Computed values

[GFN1-xTB (tight binding)] W3MoS5TeSe2 [Pm] (remark: doubtful: it relaxed to a cell whose proportions differ from the given one's by over 8%): harmonic mean of the directional hole effective masses = 1.312 m₀, VRH shear modulus G = 43.25 GPa, Hill Young's modulus EH = 106.3 GPa, largest normal-mode wavenumber at the simulation cell's Brillouin-zone center = 432.2 cm-1, Poisson's ratio (Voigt–Reuss–Hill average) = 0.229
[GGA-PBE] Ta3NbAs4O20 [Pm] (remark: doubtful): harmonic mean of the directional hole effective masses = 2.154 m₀
[LAK] AgInGe2O6 [R-3] (remark: doubtful): harmonic mean of the directional hole effective masses = 2.801 m₀
[GGA-PBEsol] K4Na4SiGe3As8 [C2]: harmonic mean of the directional hole effective masses = 1.454 m₀
[LDA] MgSnO3 [R32]: harmonic mean of the directional hole effective masses = 2.019 m₀
[PBE+D3(BJ)] Sn2SSe3 [Pm], atomically thin sheet, 1 layer thick: harmonic mean of the directional hole effective masses = 0.399 m₀
[r²SCAN] Sc3In2GaN6 [P2/m] (remark: doubtful): harmonic mean of the directional hole effective masses = 0.564 m₀
[rev-vdW-DF2] thallium fluoride-I, atomically thin sheet, 4-layer (remark: doubtful): harmonic mean of the directional hole effective masses = 1.150 m₀
[GGA-PBE] Mg2Al3InS8 [R-3m] (remark: doubtful): harmonic mean of the directional hole effective masses = 1.230 m₀
[GLLB-SC] W2SSe3 [P21/m], atomically thin sheet, 1 layer thick: harmonic mean of the directional hole effective masses = 0.445 m₀
[r²SCAN] TiBr2Cl2 [C2] (remark: doubtful): harmonic mean of the directional hole effective masses = 1.755 m₀
[r²SCAN] Li4Zn4AsP3 [P-43m]: harmonic mean of the directional hole effective masses = 0.226 m₀, VRH shear modulus G = 54.41 GPa, Hill Young's modulus EH = 128.7 GPa, largest normal-mode wavenumber at the simulation cell's Brillouin-zone center = 411.2 cm-1, enthalpy of mixing ΔH_mix from the F-43m end members LiZnAs and LiZnP = 3.524 meV per atom, Poisson's ratio (Voigt–Reuss–Hill average) = 0.182
[GGA-PBE] Cu3NbSe3S [R3m]: harmonic mean of the directional hole effective masses = 0.647 m₀, VRH shear modulus G = 23.21 GPa, Hill Young's modulus EH = 57.18 GPa, largest normal-mode wavenumber at the simulation cell's Brillouin-zone center = 403.6 cm-1, enthalpy of mixing ΔH_mix from the P-43m end members Cu3NbS4 and Cu3NbSe4 = -2.287 meV per atom, Poisson's ratio (Voigt–Reuss–Hill average) = 0.232
[GGA-PBEsol] CsRbCl2 [P4/mmm] (remark: doubtful): harmonic mean of the directional hole effective masses = 1.516 m₀
[LDA] Ge4Se3S [Pm]: harmonic mean of the directional hole effective masses = 0.528 m₀
[WC] ScYSi2O7 [C2] (remark: doubtful): harmonic mean of the directional hole effective masses = 2.132 m₀
[LDA] Ge2NBr [Pmn21]: harmonic mean of the directional hole effective masses = 0.448 m₀
[PBE+D3] 2H-tin disulfide [P-3m1], atomically thin sheet, 3-layer: harmonic mean of the directional hole effective masses = 1.713 m₀
[revPBE] Y2AlGaO6 [R-3]: harmonic mean of the directional hole effective masses = 1.093 m₀
[GGA-PBEsol] Cs2KRbS6 [Cm]: harmonic mean of the directional hole effective masses = 2.955 m₀, VRH shear modulus G = 8.46 GPa, Hill Young's modulus EH = 21.56 GPa, largest normal-mode wavenumber at the simulation cell's Brillouin-zone center = 463.6 cm-1, enthalpy of mixing ΔH_mix from the Cmc21 end members CsRbS3 and CsKS3 = 0.779 meV per atom, Poisson's ratio (Voigt–Reuss–Hill average) = 0.275
[r²SCAN] Pb4S2SeTe [C2/m] (remark: doubtful): harmonic mean of the directional hole effective masses = 0.144 m₀
[PBE+D3] InGaSeTe [P3m1], atomically thin sheet, 2-layer: harmonic mean of the directional hole effective masses = 1.614 m₀
[GGA-PBEsol] Na3YIn2S6 [C2/m] (remark: doubtful): harmonic mean of the directional hole effective masses = 1.461 m₀
[LDA] WSSe [P-3m1], atomically thin sheet, 1 layer thick: harmonic mean of the directional hole effective masses = 0.473 m₀